DFT results

- monoclinic NbMo2Pt2Al6 (Cm): PET-OMat-S (machine-learned potential) G_Hill 52.47 GPa, VRH Young's modulus 141.0 GPa, ν_VRH 0.344, polycrystalline longitudinal sound velocity 5.224 km s⁻¹, isotropic aggregate V_S 2.549 km s⁻¹, θ_D from elastic constants 340.9 K
- Mg2Ni3Si Laves phase: GGA-PBEsol DOS within ~0.2 eV of E_F 0.390 states/eV per atom
- hexagonal Ti4InN2S (P-6m2), -1.2% biaxial strain in the (11-20) plane: r²SCAN strain component in the direction normal to (11-20) 0.802 %
- layered hexagonal MgMoN2, +3% biaxial strain in the (0001) plane, other dimensions held: GW (G0W0@PBEsol) calculated energy band gap 0.78 eV
- Pb5Ge4Sn (Imm2): HSE calculated energy band gap 0.00 eV
- Cs2NaMnH6 (P-3m1), +3% biaxial strain in the (0001) plane: MACE-MPA-0 (machine-learned potential) energy difference ΔE with respect to the unstrained lattice 5.425 meV atom⁻¹, average of the two in-plane principal stresses (tension taken as positive) 1.417 GPa
- rhombohedral K2NaYCl6 (R-3), -1.5% biaxial strain in the (0001) plane: r²SCAN median photon energy of the optical transitions 10.22 eV, energy difference ΔE with respect to the unstrained lattice 1.826 meV atom⁻¹, average of the two in-plane principal stresses (tension taken as positive) -0.588 GPa
- HfZr4Zn5 (P4/mmm): OFR2 (remark: doubtful: it includes the strain energy of another functional's geometry) heat of formation -0.29 eV atom⁻¹
- hexagonal VPdS2 (P-6m2): LDA volume 14.8 Å³ per atom
- MgInH5 (Immm): GGA-PBEsol threshold energy for strong absorption (10 per micrometer) 3.003 eV, R(589 nm) 19.28 %, index of refraction at 589 nm 2.566, imaginary refractive index (589 nm) 0.000, index of refraction at 193 nm 1.583, imaginary refractive index (193 nm) 1.885
- orthorhombic CuAlSnSe4 (Imma): r²SCAN median photon energy of the optical transitions 4.156 eV
- HfCr4In3 (P4/mmm): PET-OMat-S (machine-learned potential) G_Hill 44.96 GPa, VRH Young's modulus 111.6 GPa, elastic stiffness c11 104.5 GPa, elastic stiffness c12 65.45 GPa, elastic stiffness c13 54.76 GPa, elastic stiffness c33 92.47 GPa